Formula & Functional & Remark & Shortest distance to an Ir atom at the transition state of the lowest-barrier hop [Å] & Elevation above the unadsorbed surface's outermost atom at the activated state of the easiest hop [Å] & QTAIM (Bader) charge at the saddle point of the lowest-barrier hop [e] & Adatom local spin magnetic moment, magnitude, by Hirshfeld analysis at the saddle of the minimum-barrier hop [Bohr magnetons] \\
\hline
a single W adatom on Ir(111) under 3% of biaxial tension & r2SCAN+rVV10 & the program warned about an electronic state & 2.27 & 1.56 & 0.86 & 0.00 \\